Simulation summary

| crystal | symmetry | system | method | remark | result |
|---|---|---|---|---|---|
| Co on the Ni site at the Σ11 (113)[11̄0] symmetric tilt grain boundary in fluorite NiSi₂ | - | one solute atom per 0.72 nm² | RPBE | not checked against measurements | segregation energy from a substitutional site in bulk NiSi2 (negative if bound) (most stable site) 0.15 eV |
| monoclinic ZrO2 | P21/c | S on O's site, charge +1, spin 1/2, on the O site with 3 Zr at a mean 2.09 Å, about C1 symmetry, nucleus: O with 4 Zr at 2.14 to 2.33 Å, 2.95 Å from the atom with the most spin | hybrid DFT (HSE06) | this charge is never the stable one | isotropic ¹⁷O hyperfine coupling a -6.10 MHz; axial ¹⁷O hyperfine coupling b (A∥ = a + 2b) -2.20 MHz; quadrupole coupling eQVzz/h of ¹⁷O -0.82 MHz; field-gradient asymmetry η 0.89; net spin on the atom (in its Voronoi cell) 0.013 electrons; net s spin on the atom (in its PAW sphere) 0.001 electrons |
| amorphous In-Ga-Zn-O (In:Ga:Zn = 3:2:1) | - | O atom (bonded to 1 In, 1 Ga and 1 Zn; 3.71 Å from the defect) at interstitial H (charge -1; as a hydroxyl; nearest metals In at 2.6 Å, In at 2.6 Å, Ga at 2.7 Å, In at 2.7 Å and Ga at 3.0 Å) | DFT (r2SCAN) | not checked against measurements; a learned potential made the glass; it may ionize in a larger cell; metals trap two of the electrons, and in HSE06 such forms are almost never as stable as charge +1; without the cell's charged background, about 0.2 eV higher per unit of positive charge; with the core hole its sign may differ | initial-state O 1s binding-energy shift (relative to its element's mean in the defect-free film) -0.57 eV; initial-state O 1s binding-energy shift (relative to the same atom without the defect) 0.07 eV |
| cleavage of the Si–Ge bond by aqueous HF₂⁻ in the Si(OH)₃-Ge(SiH₃)₃ cluster model of SiGe | - | 3 further explicit waters, etchant at 1 mol/L, associative path | LC-ωPBE-D3(BJ)/SMD//B3LYP-D4 | this method missed its lab check; ωB97M-V's barriers for Ge and SiGe are far above those from measured etch rates | Gibbs energy barrier at 25 °C (largest rise from the reactants or any minimum reached first) 55.4 kJ/mol; log10 of the Eyring rate per bond in s⁻¹ (25 °C, 1 mol/L of etchant) 3.1 |
| scandium substituting for a single silicon atom 3.5 Å beneath the nickel-terminated (100) surface of delta-Ni₂Si | - | axes b < a < c | RPBE on rescaled rev-vdW-DF2 geometries | the same calculation in rev-vdW-DF2 missed its lab check on pure metals; the clean slab may be magnetic | substitution energy (Sc taken from solid Sc, Si returned to solid Si) 0.91 eV |
| zinc-blende ZnSe | F-43m | Be on Zn's site, neutral | PBEsol (partly with r2SCAN force constants) + T-matrix | not checked against measurements; a lower structure may have been missed; this charge state may not be the stable one | lowest resonant phonon-scattering frequency (sharp or broad, from the scattering phase shifts) 3.0 THz |
| amorphous In-Ga-Zn-O (In:Ga:Zn = 4:1:1) | - | In atom (bonded to 5 O; to 6 O without the defect; 2.51 Å from the defect) at an O vacancy (charge +2; the missing O was bonded to 3 In and 2 Zn; nearest metals In at 2.3 Å, Zn at 2.5 Å, In at 2.5 Å, Zn at 2.5 Å and In at 2.6 Å) | LAK on r2SCAN geometries | such values missed their lab check, which had only other elements; a learned potential made the glass; includes a lasting rearrangement of the glass | quadrupole coupling C_Q of ¹¹⁵In 183 MHz |
| single-layer AlInSeTe₂ with the α-In₂Se₃ structure, layer sequence Te–Al–Se–In–Te from the bottom | - | relaxed from a polar start, fourfold metal below and sixfold above | DFT (PBEsol) | not checked against measurements | lattice constant 4.149 Å; thickness between its outer atomic planes 6.69 Å; height of the middle anion above the metals' mean 0.342 Å; out-of-plane 2D polarization (positive upward) -9.37 pC/m; electrostatic potential step (vacuum above minus below) -1.058 V |